Simulation summary

| compound | space group | system | functional | atomic volume [Å³ per atom] |
|---|---|---|---|---|
| Nb<sub>2</sub>PtAl<sub>3</sub> | R-3m | - | HSE06 hybrid DFT | 15.5 |
| WF<sub>4</sub> | I4/mmm | - | rVV10 | 12.8 |
| In<sub>7</sub>Pb<sub>5</sub> | Pmm2 | +1.5% isotropic strain within the (001) plane | HISS | 28.7 |
| Hf2VS2Se4 | P-3m1 | - | rVV10 | 23.2 |